CaPbS2 in I41/amd, (101) surface / r2SCAN+rVV10 / surface energy 0.59 J/m2
RbBe2(BO3)F2 in R32, (0001) surface / r²SCAN / surface energy 0.40 J/m2
(311)-oriented full-Heusler Fe2TiSi surface, spin-paired calculation / PBEsol / surface energy 3.60 J/m2
(0001)-oriented BO surface in #166 / r2SCAN+rVV10 / surface energy 0.12 J/m2
Ba2H3(OH) in #11, (011) slab / r2SCAN+rVV10 / surface energy 0.54 J/m2
(2-1-11)-oriented Ni25Si9 surface in #147, spin-paired calculation / r²SCAN / surface energy 2.23 J/m2
(31-2)-oriented eta2-CuAl surface / r²SCAN / surface energy 1.43 J/m2
(100)-oriented Ca12Al14O33 surface in #82 / r²SCAN (remark: may be polar) / surface energy 1.16 J/m2
(130)-oriented ScGe2 surface in #63 / LDA / surface energy 1.35 J/m2
(111)-oriented GdSb8(BF3)2(BF4)5F38 surface in #8 / r2SCAN+rVV10 (remark: perhaps lowered by a distortion) / surface energy 0.20 J/m2
Ti8ON4 in P-4m2, (001) surface / r²SCAN / surface energy 1.77 J/m2
(100)-oriented ZnGa2O4 spinel surface / r²SCAN / surface energy 1.38 J/m2
La2SiO5 in P21/c, (100) surface / r²SCAN / surface energy 0.93 J/m2
(301)-oriented RbGaSe2 surface in #140 / r²SCAN / surface energy 0.24 J/m2
(010)-oriented Ca3Y2GeS4 surface in #12 / r²SCAN / surface energy 0.62 J/m2
AgInZrF8 in C2/c, (11-1) surface / r²SCAN (remark: perhaps lowered by a distortion) / surface energy 0.40 J/m2
(111)-oriented GeSe2 surface in #43 / r2SCAN+rVV10 (remark: perhaps lowered by a distortion) / surface energy 0.28 J/m2
(101)-oriented LaPt2Si surface in #141 / r²SCAN / surface energy 1.21 J/m2
(100)-oriented YZr3ON3 surface in #221 / r²SCAN / surface energy 1.34 J/m2
(0001)-oriented Nb3Al2C2 surface in #187 / r²SCAN / surface energy 1.31 J/m2
MnTiW4Se12 in P-6, (0001) surface / r²SCAN / surface energy 0.04 J/m2
TaNb2O6 in P42/mnm, (001) surface / PBEsol / surface energy 1.26 J/m2
(SF6)(F2) in #12, (20-1) slab / r2SCAN+rVV10 / surface energy 0.10 J/m2
(100)-oriented NaMo2O5 surface in #12 / r²SCAN / surface energy 0.39 J/m2
Al3C in R-3m, (10-11) surface / r2SCAN+rVV10 / surface energy 1.56 J/m2
(110)-oriented Mg3CdV4F16 surface in #44 / r2SCAN+U / surface energy 0.82 J/m2
(132)-oriented Zr3GeN surface in #63 / r²SCAN / surface energy 2.04 J/m2
(110)-oriented V3Ga2N surface in #213 / r²SCAN / surface energy 1.86 J/m2
(11-20)-oriented wurtzite ZnTe surface / r²SCAN / surface energy 0.27 J/m2; vs observed: ZnTe (F-43m): surface energy = 0.56 J/m² ((110) face, fracture energy, fracture experiments)
(111)-oriented MnGa3 surface in #136 / r²SCAN / surface energy 1.06 J/m2
InAlO3 in P63mc, (11-20) surface / r²SCAN / surface energy 1.47 J/m2
(100)-oriented C15b ZrCu5 surface / r²SCAN / surface energy 1.78 J/m2